Compound  Space group  System  Functional  Remark  Result
Fe$_{2}$Ni  #62  -  PET-OMat-S (machine-learned potential)  -  formation energy from the elements 0.01 eV atom⁻¹
CsNaPH  P3m1  (11-20) surface, 5.1 Å film  HISS  -  ionization energy 2.38 eV
K2FeO6I  Fm-3m  -  HSE06  not the ground state  calculated largest energy gap near the Fermi level 1.553 eV; calculated energy gap between occupied and unoccupied states 1.553 eV; maximum spin magnetic moment on a single atom 4.229 μ_B
scheelite-type BaWO4  I41/a  -  PET-OMat-S (machine-learned potential)  -  V/N 17.7 Å^3/atom